Calculations on an ordered monolayer of the sulfonic acid C10H5F17O3S (R-SO3H → RSO3* + ½ H2, R = 1H,1H,2H,2H-perfluorodecyl) on bare Cu(100) surface (2.25 molecules/nm², 1 per cell) with optB88-vdW on rev-vdW-DF2 geometries (remark: this kind of calculation missed its lab check; such changes were mostly too negative; noisy by about 0.05 eV) yield a work function shift relative to the uncoated surface of -1.02 eV.
Calculations on an O atom (bonded to 1 Ga and 2 Zn; 3.76 Å from the defect) at an O vacancy holding one H (charge +1; as H on metal; the missing O was bonded to 1 Ga and 2 Zn; nearest metals Ga at 1.7 Å, Zn at 1.9 Å, Zn at 3.3 Å, Zn at 3.3 Å and Ga at 3.3 Å) in amorphous GaZnO_x (Ga/Zn = 1/2) with LAK on r2SCAN geometries (remark: such values missed their lab check; a learned potential made the glass) yield an oxygen-17 quadrupolar coupling C_Q of 4.53 MHz.
With ωB97X-D3(BJ), we obtain for the gas-phase conversion of ScBr<sub>2</sub>F to ScBrF<sub>2</sub> via protonolysis by HF with release of HBr a newly formed Sc–F bond distance in product 1 of 1.83 Å, a Mayer bond order of the new Sc-F bond in the first product of 0.93, a Hirshfeld charge of Sc in the first product of 0.87 e, a d(H–Br) of the new bond in the second product of 1.42 Å and a BO_Mayer(H–Br) of the new bond in product 2 of 0.99.
With r2SCAN ΔSCF on r2SCAN+rVV10 geometries, we obtain for a C atom (bonded to 3 H and N; one of 6 alike) of intact adsorbed HfCp(NMe2)3 on clean (0001) surface of hexagonal La<sub>2</sub>O<sub>3</sub> (coverage 0.83 × 10¹⁴ cm⁻²) (remark: not checked against measurements; a little less sure, as it converged slowly) a C 1s core-level shift relative to C bonded to 3 H and one N in gas-phase CpHf(NMe2)3 of -0.60 eV and a C 1s final-state shift with respect to C bonded to 3 H and N in the free HfCp(NMe2)3 molecule of -1.04 eV.
With B2GP-PLYP-D3(BJ)//ωB97X-D3(BJ), we obtain for the gas-phase dissociative ionization e⁻ + VH(OEt)3 → VH(OEt)2 + OEt⁺ (rearranged) + 2 e⁻ (remark: not checked against measurements) a thermochemical reaction threshold ΔE(0 K) of 9.81 eV.
Calculations on Rh on Mg's site in MgZnO2 (Pmc21) (an ordered alloy) with DD-RSH-CAM yield a nearest-neighbour Rh–O distance, charge state 0 of 2.12 Å, an off-center displacement of Rh (charge state 0) of 0.01 Å, a nearest-neighbour Rh–O distance, charge state -1 of 2.23 Å and an off-center displacement of Rh (charge state -1) of 0.38 Å.
With ωB97X-D3(BJ), we obtain for gaseous WCl5(NiPr2) (name: pentachloro(diisopropylamido)tungsten) a Hirshfeld charge on W of 0.58 e, a minimum Hirshfeld charge on a single Cl atom of -0.20 e, a Hirshfeld charge of the most positive chlorine atom of -0.11 e and a ligand charge (Hirshfeld), diisopropylamido of 0.11 e.
With PBEsol on HSE06 geometries, we obtain for Ga on Si's site next to Te on Si's site in diamond cubic Si (Fd-3m) (charge 0, spin 1/2, about C3v symmetry) (remark: the cell is far too small for this state; sensitive to the k-mesh) a total net spin on gallium atoms of 0.02 electrons, a total net spin on silicon atoms of 0.96 electrons and a total net spin on tellurium atoms of 0.03 electrons.
With r2SCAN+rVV10//rev-vdW-DF2, we obtain for the reaction cyclo[CCCHCH2CHCCHCH]* → CCHCH2CHCCHCHC* on Pt(111) (remark: not checked against measurements) a reaction energy relative to isolated adsorbed species, without coadsorbate interactions of -0.81 eV.
Calculations on an O atom (bonded to 2 In and 1 Ga; 2.77 Å from the defect) at an O vacancy (charge 0; the missing O was bonded to 2 In and 2 Ga; nearest metals Ga at 1.3 Å, In at 1.9 Å, In at 2.2 Å, Ga at 2.6 Å and Ga at 3.6 Å) in amorphous InGaO_x (In/Ga = 1/1) with HSE06 on r2SCAN geometries (remark: such values missed their lab check; a learned potential made the glass) yield an oxygen-17 quadrupolar coupling C_Q of 4.49 MHz.
With DFT (r2SCAN), we obtain for B1-phase ZnO with Ca occupying 41.7% of cation sites (no applied stress, one SQS realization with cell contents Zn<sub>28</sub>Ca<sub>20</sub>O<sub>48</sub>) (remark: the same calculation in r2SCAN+rVV10 missed its lab check) a total energy difference with respect to the wurtzite phase of 2.1 meV per formula unit.
Calculations on a surface Zr atom (bonded to 6 O, and to F of the adsorbate; 0.8 Å below the adsorbate-free surface's top heavy atom; one of 2 alike) beside reacted CF2 (split into CF (on O and Zr) and F (on Zr)) on pristine (-111) facet of m-ZrO<sub>2</sub> (coverage 0.75 × 10¹⁴ cm⁻²) with r2SCAN on r2SCAN+rVV10 geometries (remark: other products may be lower) yield a ground-state partial charge on Zr from Bader analysis of 2.66 e, a net Bader charge of the core-ionized zirconium atom, core-hole charge included of 2.71 e and a spread of initial-state Zr 3d5/2 binding-energy shifts over like sites (maximum minus minimum) of 0.12 eV.
With ωB97X-D3(BJ), we obtain for an intermediate in the gas-phase ligand-exchange reaction ScBr<sub>3</sub> + In(CH<sub>3</sub>)<sub>3</sub> → Sc(CH<sub>3</sub>)Br<sub>2</sub> + In(CH<sub>3</sub>)<sub>2</sub>Br (in the singlet state, with the new bonds and those yet to be cleaved) a S − ΣS(free reactants) at 298 K, 1 bar of -183.4 J/(mol K) and a Σq_Hirshfeld (atoms of reactant 1) of -0.15 e.
Calculations on Nb on Hf's site next to a vacancy of O in monoclinic HfO2 (P21/c) (charge -2, spin 1/2, on the O site with 4 Hf at a mean 2.20 Å, about C1 symmetry, nucleus: Hf with 6 O at 2.10 to 2.22 Å, 3.09 Å from the atom with the most spin) with r2SCAN on HSE06 geometries yield an integrated spin magnetization in the atom's Voronoi volume of 0.018 electrons.
Calculations on AlN:Ca,Ti (8.33 and 8.33 cat%, respectively), layered hexagonal structure with the layers fixed flat (in-plane cell vectors of the wurtzite phase's (0001) plane scaled by 0% biaxial strain, one special quasi-random Al<sub>40</sub>Ca<sub>4</sub>Ti<sub>4</sub>N<sub>48</sub> cell) with HSE06 on r2SCAN+rVV10 geometries (remark: not checked against measurements) yield an energy difference from the wurtzite film, E − E<sub>film</sub>(wurtzite) of 364.0 meV per formula unit.
With PBEsol ΔSCF on r2SCAN+rVV10 geometries, we obtain for a surface Co atom (bonded to 9 Co, and to F of the adsorbate; level with the adsorbate-free surface's top heavy atom; one of 7 alike) beside the adsorbed product of the step WF6 → WF5* + F* on clean Co(0001) surface (coverage 1.19 × 10¹⁴ cm⁻²) (remark: its lab check passed, but had no case like this; its calibration, in a metal, may not carry over; the product may have lower forms; about the mean of a spin-split line) an E<sub>B</sub>(Co 2p3/2) (E<sub>F</sub> = 0, calibrated to one experimental line) of 778.15 eV.
With ωB97M-V//r2SCAN+rVV10, we obtain for a neutral Sb atom on N's site in clean GaN(11-20) surface (periodic surface cell, 1.14 nm²) (remark: r2SCAN+rVV10 missed its lab check) a surface-layer segregation energy relative to the fifth atomic layer (negative if favorable) of -5.96 eV and an E<sub>seg</sub>, L5 → L4 (negative if favorable) of -0.12 eV.
Calculations on Fe_Ga with added H near the a-SiO<sub>2</sub>/a-InGaZnO<sub>4</sub> interface (2.6 angstroms inside the InGaZnO<sub>4</sub> (amorphous) from interface 1) with hybrid DFT (HSE06) (remark: one site in one model; this method missed its lab check) yield an A<sub>iso</sub>(57Fe) of the atom with the highest spin population, q = +2 of -16.5 MHz.
With r2SCAN+rVV10, we obtain for the reaction Si-C + HCl → Si-Cl + H-C of one molecule with one Si-C bond in amorphous SiOCN network in which 11% of the atoms are hydrogen (simulation cell Si<sub>40</sub>O<sub>40</sub>N<sub>18</sub>C<sub>10</sub>H<sub>14</sub>) (one representative site, d(Si–C) = 1.88 Å, attacked Si bound to 2 O + 2 C, leaving C to 2 H + 2 Si, ∠Si–C–X = 106°, 107°, 120°) (remark: barely checked against measurements; the glass is a bond-switching model; probably about 0.2 eV too low, to judge by coupled cluster on molecules) an energy of the activated complex relative to the free gas and the bare glass of 1.56 eV and a transition-state energy above the molecule's lowest state beside the bond of 2.03 eV.
With r2SCAN + T-matrix and Boltzmann transport, we obtain for B on Zn's site in zinc-blende ZnTe (charge +1, no free-carrier scattering) (remark: this method missed its lab check on dopants that give free carriers; the defect's scattering is probably a little low) a lattice thermal conductivity at 300 K for a defect concentration of 1 × 10¹⁷ cm⁻³ of 18.1 W/(m·K), a κ<sub>lat</sub>(300 K) at a defect concentration of 1×10¹⁸ cm⁻³ of 18.0 W/(m·K), a phononic thermal conductivity at 300 K with 1 × 10¹⁹ defects per cubic centimetre of 17.5 W/(m·K), a κ<sub>L</sub> at 300 K with 1 × 10²⁰ defects/cm³ of 14.1 W/(m·K) and a k<sub>L</sub> (300 K, defect conc. 1e21 cm⁻³) of 7.05 W/(m·K).
With rev-vdW-DF2, we obtain for HCHO adsorbed on Ru(0001) precovered with 3.1 Me-amd per nm² (1.59 nm² cell, Me-amd: N,N'-dimethylacetamidinate) a q<sub>ads</sub> (Bader) of -0.65 e, an adsorption-induced work function change of 0.02 eV and a highest harmonic vibrational frequency of the adsorbate of 2542 1/cm.
Calculations on an O atom (neighbours Ga at 1.81 Å (which has 3 O), Zn at 1.92 Å (4 O), Zn at 1.95 Å (4 O); 2.14 Å from the defect) at an O vacancy (charge +1; the missing O was bonded to 2 Ga and 1 Zn; nearest metals Ga at 1.7 Å, Ga at 1.8 Å, Zn at 2.1 Å, Zn at 3.1 Å and Ga at 3.3 Å) in amorphous GaZnO_x (Ga/Zn = 2/1) with HSE06 on r2SCAN geometries (remark: a learned potential made the glass; this form is never the stable one in HSE06) yield a s-projected atomic spin population (PAW sphere) of 0.008 electrons and a p-electron spin moment of the atom within its PAW sphere of 0.078 electrons.
With BEEF-vdW on rev-vdW-DF2 geometries, we obtain for an ordered monolayer of the carboxylic acid C13H23F3O2 (R-COOH → RCOO* + ½ H2, R = 12,12,12-trifluorododecyl) on bare Au(111) surface (3.92 molecules/nm², 2 per cell) (remark: this kind of calculation missed its lab check; such changes were mostly too negative; without the herringbone reconstruction) a work function shift relative to the uncoated surface of 0.75 eV.
Calculations on the reaction Al(CH3CH(CH2)CH3)3* → Al(CH3CH(CH2)CH3)2* + CH3CH(CH2)CH3* on Al-terminated RuAl(100) precovered with 1.9 acac per nm² (1.61 nm² cell, acac: acetylacetonate) with harmonic transition-state theory on optB88-vdW//rev-vdW-DF2 (remark: the same calculation in rev-vdW-DF2 missed its lab check on clean surfaces' barriers; the barrier may be too high, as the path starts above the reactants' lowest state; only an estimate, as no saddle converged; may be too fast, as any rise to the separated fragments isn't counted) yield a log10 of the forward rate constant in s⁻¹ at 200 °C of 1.0, a log10 of the forward rate constant in s⁻¹ at 300 °C of 2.9 and a log10 of the forward rate constant in s⁻¹ at 400 °C of 4.3.